Computed values

Rh2CuAl4 in P4/mmm by DFT (PBEsol) → shear modulus (VRH average) 54.01 GPa, Young's modulus E in the Hill approximation 145.0 GPa, stiffness matrix element C11 250.0 GPa, stiffness matrix element C12 72.36 GPa, stiffness matrix element C13 133.8 GPa, stiffness matrix element C33 198.4 GPa